Calculated properties

MoTe8Ti2Zr in P2/m | mBEEF | net magnetic moment μ: 0.19 Bohr magnetons per atom
Mn7Si in Fm-3m | r²SCAN | net magnetic moment μ: 3.11 Bohr magnetons per atom
CoPt5Zn4 in P4/mmm | rVV10 | net magnetic moment μ: 0.24 Bohr magnetons per atom
As2CuO6 in P-1 | PBEsol | net magnetic moment μ: 0.11 Bohr magnetons per atom
C16H28CuN2O2 in C2/c | rVV10 | net magnetic moment μ: 0.02 Bohr magnetons per atom
corundum-type vanadium(III) oxide | OFR2 | net magnetic moment μ: 0.80 Bohr magnetons per atom
FeCo2Ni2Pt in Amm2, Amm2 order with 71% unlike pairs | r²SCAN | net magnetic moment μ: 1.41 Bohr magnetons per atom
Ti in Fd-3m | revTPSS | net magnetic moment μ: 1.12 Bohr magnetons per atom
Ca2CoNi3P4 in P-4m2 | HSE06 | net magnetic moment μ: 0.29 Bohr magnetons per atom
manganese chloride in P2_1, in the unit cell of CrCl2 | LDA | net magnetic moment μ: 0.00 Bohr magnetons per atom
CoFe in R-3m | LDA (VWN) | net magnetic moment μ: 1.58 Bohr magnetons per atom; vs measured: CoFe (CsCl type (B2), Pm-3m): saturation moment per atom 2.35 μB (atomically ordered)
Co4Ge2Ni in R-3m | HSE06 (remark: doubtful: the cells may be in different spin or electronic states, so their differences needn't come from the stated change) | net magnetic moment μ: 0.85 Bohr magnetons per atom